Calculated properties

Q: What does PBEsol give for Sn2Si5Ge7 (space group Imm2) (Imm2 order with 48% unlike pairs)?
A: The average volume per atom is 23 Å3/atom.

Task: estimate the PBEsol result for WNbMo2 (space group C2/m).
Answer: average volume per atom 16 Å3/atom